Calculated properties

Calculations on Mo on the Si site in 3C-SiC (at the chemical-potential limit giving the lowest formation energy, Δμ(Mo) = -0.3 eV, Δμ(Si) = -0.57 eV (elemental references)) with r2SCAN with HSE06 band edges (remark: the defect may not keep this charge in a larger cell; not checked against measurements) yield an E_f(q = -1, E_F = E_VBM) of 6.53 eV.